[rev-vdW-DF2] PdTe2 (P-3m1), on the lattice of NiTe2: DOS near EF (about ±0.2 eV) = 0.485 states/eV per atom